PBE0 gives orthorhombic AgIO$_3$ (space group Pnma) a band gap by PBE0 of 4.25 eV. In the lab, AgIO3 (Pca21) shows a band gap of 3.4 eV (approximate value). r²SCAN+rVV10 gives monoclinic BiRb$_2$Cl$_3$F$_2$ (space group Pm) a net moment of 0.00 μB/atom. r2SCAN predicts that cubic Pb$_3$Mg (space group Pm$\bar{3}$m) has a density of 9.29 g/cm³ and a states at Fermi level of 0.296 per eV per atom. r²SCAN+rVV10 gives tetragonal Na$_6$H$_2$TeS (space group P4/mmm) a calculated band gap of 3.24 eV. r2SCAN predicts that orthorhombic RaTe$_2$O$_5$ (space group P2$_1$2$_1$2$_1$) has a calculated band gap of 3.74 eV. r2SCAN gives LaAgAl₄Ge₂ (space group R3̄m, no. 166) a calculated band gap of 0.00 eV. r2SCAN gives Rb2ZnSnS4 (space group I-4) a density of 3.52 g/cm³ and a cohesive energy of 3.31 eV/atom. an independent-particle absorption spectrum (r²SCAN+rVV10, shifted to HSE06's gap) gives rhombohedral Ga$_3$InSeS$_3$ (space group R3m) a birefringence at 589 nm of 0.167, a refractive index at 589 nm of 2.76 and a calculated height of the onset of absorption above the band gap of 0.18 eV. r2SCAN gives delafossite GaCuO$_2$ (space group R$\bar{3}$m) a hole mass in the heaviest direction of 4.29 mₑ, a holes' distance to the next band at their edge of 1.00 eV, an electrons' least distance to the next band, among the states near their edge of 4.00 eV and a holes' least distance to the next band, among the states near their edge of 0.71 eV. r²SCAN+rVV10 predicts that RbAsH2 (space group C2) has a volume of 22.9 Å³/atom. r²SCAN, of the electrons alone, at long wavelengths gives Ba2ZrSe4 (space group I4/mmm) a birefringence of 0.222 and a refractive index of 2.766. r2SCAN predicts that Sc2Cr3O12 (space group Ia-3d) has a share of the positive part of the expansion at 300 K that modes with a negative Grüneisen parameter cancel, by r2SCAN of 18 %.